- amorphous SiO2 with 4.1 OH per nm², band of the bend of OH bonded to Si (mixed with the Si-O stretch of OH bonded to Si; motion of the slab's own bonds; the 3rd highest in wavenumber of 3 such; 3 modes per cell), 1.5 nm² cell: PBEsol (remark: not checked against measurements; one small patch, and a learned potential made the glass; less sure, as it couples to atoms that were held; rough, from few k-points) in-plane IR intensity per cell (x + y) 750 km/mol